Calculated properties

| Formula | Space group | Method | Result |
|---|---|---|---|
| La2Zn3Sn | Fmmm | r²SCAN | states at Fermi level with spin-orbit coupling 0.57 per eV per atom |
| tetragonal Pd9Cu2Bi | #123 | r²SCAN | states at Fermi level with spin-orbit coupling 0.83 per eV per atom |
| TaRh9Sn2 | P4/mmm | r²SCAN | states at the Fermi level per eV per atom of its element (Ta 5d) 0.34; states at the Fermi level per eV per atom of its element (Rh 4d) 0.67; states at the Fermi level per eV per atom of its element (Sn 5s) 0.14; states at the Fermi level per eV per atom of its element (Sn 5p) 0.12 |
| orthorhombic HfGa3Al2 | #65 | r²SCAN | permittivity at 633 nm (ε1) -9.0; permittivity at 633 nm (ε2) 29 |